DFT results

Crystal  Case  Theory  Remark  Initial-state Bader charge of Ru (no core hole) [e]  Q_Bader of Ru (final state, incl. core-hole charge) [e]
Ru(0001) with one hcp-bound O atom per four top-layer Ru atoms (2×2 periodicity)  surface Ru atom (bonded to 9 Ru, and to Se of the adsorbate; 1.2 Å below the adsorbate-free surface's top heavy atom) beside intact adsorbed H2Se, at a coverage of 0.99/nm²  r2SCAN on r2SCAN+rVV10 geometries  at best metastable, as a reacted form is lower  0.00  -0.29